Compound & Space group & Method & ΔE_f [eV per atom] \\
\hline
PbCu16Be7Ge7SiTe32 & P1 & HSEsol & -0.2 \\